First-principles data

A (101)-oriented film of LaRu₂Sb₂ (about 8 Å thick (on the ordered crystal's own axes), with Bi for the outermost Sb) was studied in optB86b-vdW, where its N(E) within ~0.2 eV of E_F equals 0.750 states/eV per atom.
orthorhombic ZrTi₃Ta₂Ge₄ [Amm2, no. 38] was studied in MS2 (remark: doubtful: it includes the strain energy of another functional's geometry), where its energy of mixing ΔE_mix (reference states: Ti₂TaGe₂ and Zr₂TaGe₂, both in space group P4/mbm) equals 17.75 meV per atom.